Computed values

- [Zr(C$_{2}$H$_{4}$NO$_{2}$)(OH)$_{2}$(H$_{2}$O)$_{3}$]⁺(aq), pentagonal bipyramidal, singlet, ligand bound by 1 amine N and 1 carboxyl O; ligand, in any protonation state: glycinate: ωB97M-V/SMD//B3LYP-D4 with no outer waters net atomic charge of zirconium from intrinsic atomic orbitals 1.71 e, glycinate ligand IAO charge -0.40 e, mean IAO charge of the hydroxo ligands -0.44 e, ⟨q$_{IAO}$⟩ of the H₂O ligands 0.19 e, IAO charge on the most positive H 0.442 e
- aqueous [Zr(C7H5O2)(OH)3(H2O)2], distorted octahedral, singlet, ligand bound by 1 carboxyl O; ligand, in any protonation state: benzoate: ωB97M-V/SMD//B3LYP-D4 with no outer waters net atomic charge of zirconium from intrinsic atomic orbitals 1.72 e, intrinsic atomic orbital charge on the benzoate ligand -0.58 e, mean IAO charge of the hydroxo ligands -0.46 e, ⟨q$_{IAO}$⟩ of the H₂O ligands 0.13 e, IAO charge on the most positive H 0.436 e